Computed values

Crystal  Space group  Theory  Density ρ [g/cc]  Cohesive energy of the solid [eV/atom]
NaSr4N2I3  R3m  r2SCAN meta-GGA  4.65  3.48